Calculated properties

amorphous gallium-zinc oxide (1:5 Ga:Zn), O atom (bonded to 4 Zn; 3.42 Å from the defect) at interstitial H (charge +1; as a hydroxyl; nearest metals Zn at 2.3 Å, Zn at 2.4 Å, Zn at 2.4 Å, Ga at 2.6 Å and Zn at 3.1 Å) by HSE06 on r²SCAN geometries (remark: such values missed their lab check; a learned potential made the glass; includes a lasting rearrangement of the glass) → ¹⁷O quadrupole coupling constant (C_Q) -1.75 MHz
non-crystalline In–Ga–Zn oxide with [In]:[Ga]:[Zn] = 5:1:3, O atom (bonded to 1 In and 2 Ga at 1.85 to 2.12 Å), non-defective cell, melt-quench realization 5 by r²SCAN (remark: such values missed their lab check; a learned potential made the glass) → ¹⁷O quadrupole coupling constant (C_Q) 5.31 MHz, EFG asymmetry parameter η 0.58
non-crystalline In–Ga–Zn oxide with [In]:[Ga]:[Zn] = 3:1:1, O atom (bonded to 2 In and 1 Ga; 3.00 Å from the defect) at interstitial H (charge -1; as H on metal; nearest metals Zn at 1.6 Å, In at 2.3 Å, In at 2.6 Å, Zn at 3.7 Å and Ga at 3.7 Å) by LAK on r²SCAN geometries (remark: such values missed their lab check; a learned potential made the glass; usually not the lowest form at this charge; includes a lasting rearrangement of the glass) → ¹⁷O quadrupole coupling constant (C_Q) 4.20 MHz
amorphous indium-gallium oxide (2:1 In:Ga), O atom (bonded to 3 In and 1 Ga at 1.97 to 2.20 Å), non-defective cell, melt-quench realization 8 by HSE06 on r²SCAN geometries (remark: such values missed their lab check; a learned potential made the glass) → ¹⁷O quadrupole coupling constant (C_Q) 2.87 MHz